Computed values

## In2MnMgF6 (Fm-3m)
DFT-PBEsol results
remark: doubtful
direction-averaged hole mass mh (harmonic mean): 6.812 mₑ

## orthorhombic GeO4Zr (Pmn2_1)
DFT-PBEsol results
direction-averaged hole mass mh (harmonic mean): 1.771 mₑ
polycrystalline shear modulus in the Voigt-Reuss-Hill approximation: 105.6 GPa
Hill-averaged Young's modulus: 272.5 GPa
Poisson's ratio (Hill): 0.290
polycrystalline longitudinal sound velocity: 7.920 km s⁻¹

## monoclinic FO2PbSb (P2_1/m)
DFT-HSE06 results
remark: doubtful
direction-averaged hole mass mh (harmonic mean): 1.175 mₑ

## Cd2SrS3 (Immm)
SOGGA11 results
direction-averaged hole mass mh (harmonic mean): 0.489 mₑ
polycrystalline shear modulus in the Voigt-Reuss-Hill approximation: 29.44 GPa
Hill-averaged Young's modulus: 76.03 GPa
Poisson's ratio (Hill): 0.291
polycrystalline longitudinal sound velocity: 4.493 km s⁻¹

## Rb2H2Se (C2/c)
DFT-r2SCAN results
remark: doubtful
direction-averaged hole mass mh (harmonic mean): 3.111 mₑ

## hexagonal FrLuS2 (P6_3/mmc)
r²SCAN+SOC results
direction-averaged hole mass mh (harmonic mean): 0.606 mₑ

## cubic CoSbTe (P2_13)
DFT-r2SCAN results
direction-averaged hole mass mh (harmonic mean): 0.324 mₑ
maximum zone-centre phonon frequency ω_max of the modelled cell: 243.6 cm-1

## orthorhombic As4Os (C222_1)
DFT-PBEsol results
direction-averaged hole mass mh (harmonic mean): 0.424 mₑ
polycrystalline shear modulus in the Voigt-Reuss-Hill approximation: 78.04 GPa
Hill-averaged Young's modulus: 195.3 GPa
Poisson's ratio (Hill): 0.251
polycrystalline longitudinal sound velocity: 5.223 km s⁻¹

## orthorhombic AgBaLaS3 (Cmcm)
OFR2 results
direction-averaged hole mass mh (harmonic mean): 0.659 mₑ

## monoclinic O8PbSi2Sn (P2/m)
DFT-PBEsol results
direction-averaged hole mass mh (harmonic mean): 1.481 mₑ
polycrystalline shear modulus in the Voigt-Reuss-Hill approximation: 105.1 GPa
Hill-averaged Young's modulus: 272.1 GPa
Poisson's ratio (Hill): 0.294
polycrystalline longitudinal sound velocity: 7.279 km s⁻¹
shear sound speed (polycrystalline): 3.930 km s⁻¹

## SrGeP2 (I-42d)
GLLB-SC results
direction-averaged hole mass mh (harmonic mean): 0.393 mₑ

## KZn2AlO4 (I-42m)
DFT-r2SCAN results
remark: doubtful
direction-averaged hole mass mh (harmonic mean): 2.661 mₑ

## monoclinic BrCa2CdI5 (Cm)
rVV10 results
direction-averaged hole mass mh (harmonic mean): 0.635 mₑ
polycrystalline shear modulus in the Voigt-Reuss-Hill approximation: 7.98 GPa
Hill-averaged Young's modulus: 20.68 GPa
maximum zone-centre phonon frequency ω_max of the modelled cell: 207.4 cm-1
ΔH_mix relative to Ca2CdI6 (C2/m) and Ca2CdBr6 (C2/m): 2.784 meV/atom
Poisson's ratio (Hill): 0.295

## tetragonal Al2CS (P-4m2)
DFT-r2SCAN results
direction-averaged hole mass mh (harmonic mean): 0.489 mₑ
polycrystalline shear modulus in the Voigt-Reuss-Hill approximation: 75.09 GPa
Hill-averaged Young's modulus: 187.2 GPa
single-crystal elastic constant C11: 265.0 GPa
single-crystal elastic constant C12: 21.72 GPa

## cubic Ca3O5Pb (P-43m)
DFT (LDA) results
direction-averaged hole mass mh (harmonic mean): 1.542 mₑ

## Ba4Zn3HgAs4 (P1)
r²SCAN+D3(BJ)-ATM results
remark: doubtful
direction-averaged hole mass mh (harmonic mean): 0.875 mₑ

## tetragonal CsF5Pb2 (I4/mmm)
DFT-PBEsol results
direction-averaged hole mass mh (harmonic mean): 0.832 mₑ
single-crystal elastic constant C11: 92.35 GPa
single-crystal elastic constant C12: 40.40 GPa
single-crystal elastic constant C13: 4.88 GPa
single-crystal elastic constant C33: 24.07 GPa

## orthorhombic AsIn2O8Ta (Cmmm)
DFT-r2SCAN results
direction-averaged hole mass mh (harmonic mean): 1.913 mₑ

## Cu2GaBS4 (I-4)
DFT-PBEsol results
direction-averaged hole mass mh (harmonic mean): 0.858 mₑ
polycrystalline shear modulus in the Voigt-Reuss-Hill approximation: 49.00 GPa
Hill-averaged Young's modulus: 127.2 GPa
single-crystal elastic constant C11: 147.1 GPa
single-crystal elastic constant C12: 81.50 GPa

## orthorhombic CdO3Zr (Pnma)
r²SCAN-L results
remark: doubtful
direction-averaged hole mass mh (harmonic mean): 4.701 mₑ

## monoclinic AgF6V (C2/m)
DFT-PBEsol results
remark: doubtful
direction-averaged hole mass mh (harmonic mean): 1.582 mₑ

## tetragonal Al4InSb5 (I-4)
DFT-r2SCAN results
direction-averaged hole mass mh (harmonic mean): 0.179 mₑ

## tetragonal Bi2K2MgSr (P-4m2)
MS-B86bl results
remark: doubtful
direction-averaged hole mass mh (harmonic mean): 1.678 mₑ

## CsGeO6I (P312)
PBEsol+D3(BJ) results
remark: doubtful
direction-averaged hole mass mh (harmonic mean): 2.354 mₑ

## tetragonal BeGeSb2 (I-42d)
DFT-r2SCAN results
remark: doubtful: the gap is so narrow that the bands may be inverted
direction-averaged hole mass mh (harmonic mean): 0.136 mₑ

## tetragonal CsI2Li (P4/nmm)
r²SCAN+D4 results
direction-averaged hole mass mh (harmonic mean): 0.669 mₑ

## monoclinic Cl8PbSn3 (Cm)
mBJ results
direction-averaged hole mass mh (harmonic mean): 2.093 mₑ

## monoclinic AgAuRb2S2 (C2/m)
mTASK results
remark: doubtful
direction-averaged hole mass mh (harmonic mean): 0.550 mₑ

## orthorhombic GeS3SeZr (Cmc2_1)
HSE06+D3(BJ) results
direction-averaged hole mass mh (harmonic mean): 0.499 mₑ

## La2Y2O4TeSe (Amm2)
AM05 results
direction-averaged hole mass mh (harmonic mean): 0.554 mₑ

## tetragonal Cs2Li2SSe (P4mm)
WC results
direction-averaged hole mass mh (harmonic mean): 1.015 mₑ

## monoclinic GaInO8P2 (C2)
DFT-r2SCAN results
direction-averaged hole mass mh (harmonic mean): 3.519 mₑ